[r2SCAN on HSE06 geometries] monoclinic HfO2 in P21/c, F on O's site next to Mg on Hf's site, charge 0, spin 1/2, on the O site with 3 Hf at a mean 2.08 Å, about C1 symmetry, nucleus: O with 3 Hf at 2.03 to 2.16 Å, 2.88 Å from the atom with the most spin (remark: this charge is never the stable one; in a test radical the isotropic part was over 25% off the all-electron value): isotropic ¹⁷O HFCC = -6.70 MHz, electron–nuclear dipolar coupling constant T for ¹⁷O (A∥ = A_iso + 2T) = -6.90 MHz
[PBEsol on HSE06 geometries] HfZrO4 in Pc, no. 7, Mg–W complex (Mg_Hf–W_Hf), polar orthorhombic phase, Hf and Zr in alternate (001) planes, charge -2, spin 1, about C1 symmetry, nucleus: O with 1 W at 2.06 Å, 1 Hf at 2.13 Å and 1 Zr at 2.14 Å, 2.06 Å from the atom with the most spin: isotropic ¹⁷O HFCC = 2.97 MHz, electron–nuclear dipolar coupling constant T for ¹⁷O (A∥ = A_iso + 2T) = 2.02 MHz, oxygen-17 quadrupole coupling constant (QCC) = 2.42 MHz, site spin magnetisation (Voronoi-cell integration) = 0.080 electrons
[hybrid DFT (HSE06)] corundum (Al2O3), Co interstitial (Co_i), charge 0, spin 1/2, about C1 symmetry, nucleus: O with 4 Al at 1.89 to 2.00 Å, 2.37 Å from the atom with the most spin (remark: this charge is never the stable one): isotropic ¹⁷O HFCC = -25.4 MHz, electron–nuclear dipolar coupling constant T for ¹⁷O (A∥ = A_iso + 2T) = -4.13 MHz, oxygen-17 quadrupole coupling constant (QCC) = 1.69 MHz, asymmetry parameter of the electric-field-gradient (EFG) tensor = 0.79, site spin magnetisation (Voronoi-cell integration) = 0.022 electrons, net s-electron spin within the atom's projector augmented-wave sphere = 0.003 electrons
[r2SCAN on HSE06 geometries] monoclinic ZrO2 in P21/c, Ge on Zr's site next to Hf on Zr's site, charge -1, spin 1/2, about C1 symmetry, nucleus: O with 3 Zr at 2.10 to 2.21 Å, 2.46 Å from the atom with the most spin (remark: this charge is never the stable one; in a test radical the isotropic part was over 25% off the all-electron value): isotropic ¹⁷O HFCC = -37.7 MHz, electron–nuclear dipolar coupling constant T for ¹⁷O (A∥ = A_iso + 2T) = -8.05 MHz